{"formula": "LaCrC2", "sg": "#38", "xc": "r2SCAN", "density [g/cm³]": 6.03}
{"formula": "La2ZnCoO6", "sg": "#148", "xc": "r²SCAN+U", "density [g/cm³]": 7.13, "energy above competing phases [meV/atom]": -4}
{"formula": "Lu3Ni3Pb4", "sg": "#220", "xc": "r2SCAN", "density [g/cm³]": 11.71, "energy above competing phases [meV/atom]": 81, "cohesive energy [eV/atom]": 4.13, "states at Fermi level [per eV per atom]": 0.84}
{"formula": "Sc2ZrAs2Se2", "sg": "C2/m", "xc": "r²SCAN+rVV10", "density [g/cm³]": 5.04, "cohesive energy [eV/atom]": 5.25, "states at Fermi level [per eV per atom]": 0.208}
{"formula": "MnO", "sg": "#194", "xc": "r²SCAN+U", "density [g/cm³]": 5.36, "energy above competing phases [meV/atom]": 29, "experiment": "MnO (manganosite, Fm-3m): density = 5.364 g/cm³ (printed as specific gravity)"}
{"formula": "SrPbMnO4", "sg": "#107", "xc": "r²SCAN+rVV10", "density [g/cm³]": 7.63, "cohesive energy [eV/atom]": 5.06}
{"formula": "InAlSb2", "sg": "I-42d", "xc": "r²SCAN+rVV10", "density [g/cm³]": 5.05, "energy above competing phases [meV/atom]": -1, "cohesive energy [eV/atom]": 3.22}
{"formula": "CsSnAs", "sg": "P-43m", "xc": "r²SCAN+rVV10", "density [g/cm³]": 4.87, "cohesive energy [eV/atom]": 2.86}